Simulation summary

1. Ba2MgZn3Si4 (space group P-4m2): HISS+SOC average DOS within approximately ±0.4 eV of the Fermi level 0.171 states/eV per atom
2. Pd₂Au₅Ag₂ (space group C2/m): SCAN+rVV10 average DOS within approximately ±0.2 eV of the Fermi level 0.315 states/eV per atom